{"compound": "Ti4LiNaO8", "space_group": "F-43m, No. 216", "method": "RPBE", "remark": "doubtful: it includes the strain energy of another functional's geometry", "formation energy from the elements [eV per atom]": -2.73}